{"formula": "Be-doped wurtzite ZnO with Be on 25% of cation sites", "case": "(0001)-oriented film at -3% biaxial strain, single Zn36Be12O48 special quasirandom structure", "xc": "r2SCAN+rVV10", "average Born effective charge of Zn perpendicular to the c axis [e]": 2.00, "mean Born effective charge of zinc parallel to the c axis [e]": 2.12, "average Born effective charge of Be perpendicular to the c axis [e]": 1.92, "mean Born effective charge of beryllium parallel to the c axis [e]": 1.93, "average Born effective charge of O perpendicular to the c axis [e]": -1.98, "mean Born effective charge of oxygen parallel to the c axis [e]": -2.08}